DFT (r2SCAN) run on Ag3F8 [#2] finished: mass that the first step gives off as F2 = 2.2 %
DFT (r2SCAN) run on Ti5MoSb2 [#115] finished: shear modulus = 52 GPa, Young's modulus = 138 GPa